Simulation summary

Q: What does MS1 give for CsLaTl2I6 (space group R3)?
A: The formation energy from the elements is -1.33 eV per atom.

Task: estimate the r2SCAN result for CaPdO3 (space group P6322) (remark: doubtful).
Answer: CBM effective mass 2.13 m_0

Task: estimate the PBEsol result for ScNiF6 (space group R-3).
Answer: density of states N(E) averaged over approximately EF ± 0.2 eV 0.542 states/eV per atom, spin polarization near the Fermi level 99.99 % and maximum spin magnetic moment on a single atom 0.804 Bohr magnetons

Task: estimate the PBEsol result for Ta2NbC3 (space group Immm).
Answer: lowest ω_opt(Γ) (< 0 if imaginary) 126.0 cm-1, electron-phonon mass enhancement parameter λ 0.711 and electron mean free path (EMFP) at 300 K 4.855 nm

Q: What does r2SCANh give for CaO2 (space group C2/c)?
A: The calculated band gap Eg is 4.68 eV.

Q: What does r2SCAN give for Mg2HgZn2Se5 (space group R3m)?
A: The CBM effective mass is 0.13 m_0.

Task: estimate the PBE0-1/3 result for Sn3Si2Ge (space group Imm2).
Answer: calculated band gap Eg 1.85 eV

Task: estimate the PBEsol result for CsYSnCl6 (space group P312) (-2.25% biaxial strain in the (0001) plane).
Answer: mean clamped-ion dielectric constant 2.930, static refractive index n(0) averaged over directions 1.712 and linear birefringence (e-ray index minus o-ray index) -0.167

Q: What does r2SCAN give for HfNb2Mo3 (space group Amm2)?
A: The calculated band gap Eg is 0.00 eV.

Task: estimate the PBEsol result for Zr2Ir (space group I4/mcm).
Answer: formation energy from the elements -0.66 eV per atom

Q: What does r2SCAN give for AuSn (space group P-6m2)?
A: The ρ_calc is 10.82 g/cm³, the average distance from each atom to its closest neighbor is 2.901 Å, the unit-cell edge length a is 4.243 Å, the c is 3.106 Å and the mean bond length between the Sn site and its 8 nearest neighbours is 2.952 Å.
Measurements on AuSn (NiAs type, P63/mmc) find a density of 11.6 g/cm³.

Q: What does r2SCAN+rVV10 give for WReS3Se (space group P3m1)?
A: The mean atomic volume is 18.4 Å3/atom.

Q: What does PBEsol give for CuPt-ordered InAlP2 (space group R3m) (at 3 GPa)?
A: The calculated lowest direct band-gap energy E_dir is 1.735 eV.
Measurements on Al0.5In0.5P (alloy, F-43m) find a smallest direct gap of 2.61 eV (film, 6e+17 carriers per cm³, p-type cladding layer in laser structure, photoreflectance).

Task: estimate the PET-OMat-S (machine-learned potential) result for Ba2MnZn2As2O2 (space group I4/mmm) (-0.5% biaxial strain in the (001) plane).
Answer: mean atomic volume 20.1 Å3/atom

Q: What does r2SCAN give for Y3OsZn2 (space group P4/mmm)?
A: The bulk modulus K is 81 GPa.

Q: What does HSE12+SOC give for CdHg3S3Te (space group R3m)?
A: The calculated band gap Eg is 0.67 eV.